Calculations on a Zn atom (bonded to 4 O; 3.77 Å from the defect) at an O vacancy (charge 0; the missing O was bonded to 2 In and 2 Zn; nearest metals Zn at 1.7 Å, In at 1.8 Å, In at 2.0 Å, Zn at 2.4 Å and Zn at 3.1 Å) in amorphous oxide with a metal composition of In:Ga:Zn = 5:1:6 with HSE06 on r²SCAN geometries (remark: such values missed their lab check; a learned potential made the glass) yield a ⁶⁷Zn C_Q of 15.5 MHz. Calculations on a Zn atom (bonded to 5 O; 2.97 Å from the defect) at interstitial H (charge -1; as a hydroxyl; nearest metals Ga at 2.6 Å, In at 2.7 Å, In at 2.7 Å, In at 2.9 Å and Zn at 3.0 Å) in low-density amorphous InGaZnO4 (5.24 g/cm³) with r2SCAN meta-GGA (remark: such values missed their lab check; a learned potential made the glass; metals trap two of the electrons, and in HSE06 such forms are almost never as stable as charge +1; includes a lasting rearrangement of the glass) yield a ⁶⁷Zn C_Q of 9.7 MHz and an electric-field-gradient (EFG) asymmetry η of 0.53. With r²SCAN with semicore states, we obtain for a Zn atom (bonded to 4 O at 1.91 to 2.09 Å) in amorphous In-Ga-Zn oxide (In:Ga:Zn = 2:2:1) (defect-free, quenched sample 3) (remark: such values missed their lab check; a learned potential made the glass) a ⁶⁷Zn C_Q of 29.5 MHz. Calculations on a Zn atom (bonded to 4 O; 3.64 Å from the defect) at an O vacancy holding one H (charge -1; as H on metal; the missing O was bonded to 1 Ga and 3 Zn; nearest metals Ga at 1.7 Å, Zn at 2.0 Å, Zn at 2.5 Å, Zn at 2.6 Å and Zn at 3.3 Å) in amorphous oxide with a metal composition of In:Ga:Zn = 1:1:4 with HSE06 on r²SCAN geometries (remark: such values missed their lab check; a learned potential made the glass; it may ionize in a larger cell; metals trap two of the electrons, and in HSE06 such forms are almost never as stable as charge +1; includes a lasting rearrangement of the glass; the sign means little, as η is near 1) yield a ⁶⁷Zn C_Q of 12.0 MHz. With LAK on r²SCAN geometries, we obtain for a Zn atom (bonded to 5 O at 2.00 to 2.25 Å) in amorphous oxide with a metal composition of In:Ga:Zn = 1:1:2 (undefected host, quenched structure no. 4) (remark: such values missed their lab check; a learned potential made the glass) a ⁶⁷Zn C_Q of -10.0 MHz. With r2SCAN meta-GGA, we obtain for a Zn atom (bonded to 4 O at 1.91 to 2.26 Å) in amorphous oxide with a metal composition of In:Ga:Zn = 1:2:1 (undefected host, quenched structure no. 1) (remark: such values missed their lab check; a learned potential made the glass) a ⁶⁷Zn C_Q of 34.3 MHz and an electric-field-gradient (EFG) asymmetry η of 0.28. With LAK on r²SCAN geometries, we obtain for a Zn atom (bonded to 3 O; to 4 O without the defect; 2.37 Å from the defect) at an O vacancy (charge +2; the missing O was bonded to 1 Ga and 3 Zn; nearest metals Ga at 2.1 Å, Zn at 2.4 Å, Zn at 2.4 Å, Zn at 2.6 Å and Zn at 2.9 Å) in amorphous oxide with a metal composition of In:Ga:Zn = 1:3:6 (remark: such values missed their lab check; a learned potential made the glass; includes a lasting rearrangement of the glass) a ⁶⁷Zn C_Q of 57.3 MHz. Calculations on a Zn atom (bonded to 5 O; 3.49 Å from the defect) at interstitial H (charge -1; as H on metal; nearest metals Zn at 1.7 Å, In at 1.9 Å, In at 2.6 Å, Zn at 2.7 Å and In at 3.0 Å) in amorphous In-Ga-Zn oxide (In:Ga:Zn = 2:1:1) with LAK on r²SCAN geometries (remark: such values missed their lab check; a learned potential made the glass; usually not the lowest form at this charge) yield a ⁶⁷Zn C_Q of -20.2 MHz.